Calculated properties

Calculations on an individual O atom on the (111) surface of Ag with r2SCAN+rVV10 yield a distance to the nearest Ag atom (at its lowest site) of 2.12 Å, a height above the clean surface's outermost atom (at its lowest site) of 1.21 Å, a Bader charge (at its lowest site) of -0.94 e, a magnitude of its Hirshfeld spin moment (at its lowest site) of 0.00 μB and an energy in the hcp hollow less that in the fcc hollow of 0.125 eV.
With r2SCAN+rVV10, we obtain for a single Ru adatom on one layer of pseudomorphic Ag on Mo(110) (remark: the clean slab's structure differs between functionals; the added element's arrangement is assumed) a distance to the nearest Ag atom (at its lowest site) of 2.65 Å, a height above the clean surface's outermost atom (at its lowest site) of 1.92 Å, a Bader charge (at its lowest site) of 0.12 e and a magnitude of its Hirshfeld spin moment (at its lowest site) of 2.70 μB.